{"compound": "amorphous ternary oxide containing gallium and zinc in a mole ratio of 5 to 1", "system": "O atom (bonded to 3 Ga at 1.87 to 1.91 Å), defect-free quenched configuration #3", "method": "r2SCAN with semicore states", "remark": "such values missed their lab check; a learned potential made the glass; the sign means little, as η is near 1", "¹⁷O quadrupole coupling constant (C_Q) [MHz]": 3.73}
{"compound": "amorphous ternary oxide containing indium and zinc in a mole ratio of 2 to 1", "system": "O atom (bonded to 4 In at 2.14 to 2.33 Å), defect-free quenched configuration #7", "method": "r2SCAN with semicore states", "remark": "such values missed their lab check; a learned potential made the glass", "¹⁷O quadrupole coupling constant (C_Q) [MHz]": -1.54}
{"compound": "amorphous Ga-Zn oxide (Ga:Zn = 1:2)", "system": "O atom (neighbours Zn at 1.82 Å (which has 3 O), Ga at 1.87 Å (4 O), Zn at 1.97 Å (4 O); 3.85 Å from the defect) at an O vacancy with one H 2.1 Å away (charge +1; as H on metal; the missing O was bonded to 3 Ga; the metals nearest to the vacant site are Ga at 1.9 Å, Ga at 2.2 Å, Ga at 2.4 Å, Zn at 2.6 Å and Zn at 2.7 Å)", "method": "r2SCAN meta-GGA", "remark": "such values missed their lab check; a learned potential made the glass", "¹⁷O quadrupole coupling constant (C_Q) [MHz]": 4.45, "EFG tensor asymmetry": 0.18}
{"compound": "amorphous ternary oxide containing indium and zinc in a mole ratio of 1 to 2", "system": "O atom (bonded to 2 In and 2 Zn at 1.90 to 2.32 Å), defect-free quenched configuration #7", "method": "LAK on r2SCAN geometries", "remark": "such values missed their lab check; a learned potential made the glass", "¹⁷O quadrupole coupling constant (C_Q) [MHz]": -3.24}